First-principles data

Formula	Symmetry	System	Theory	Energy of the first inflection in the oxygen K-edge XANES in the full core-hole (FCH) approximation [eV]	Energy of the first absorption maximum at the oxygen K edge in the full-core-hole (FCH) approximation [eV]	X-ray absorption cross section at the first maximum of the oxygen K edge in the full-core-hole approximation [Mb]	Position of the most intense feature in the oxygen K-edge spectrum calculated with a full 1s hole [eV]
rhombohedral PdCa4O6	R-3c	element: O, hole: whole	r2SCAN, with a whole hole	529.3	529.7	0.878	535.4